bare TiN(100) facet, reaction N2H4 → NHNH2* + H* (dissociative adsorption), 1.16 nm² supercell by r2SCAN+rVV10 (remark: this method missed its lab check on barriers; its electronic state is in doubt) => activation energy from the adsorbed state 0.70 eV, ΔE‡ measured from the infinitely separated reactants -0.50 eV, backward reaction barrier 0.04 eV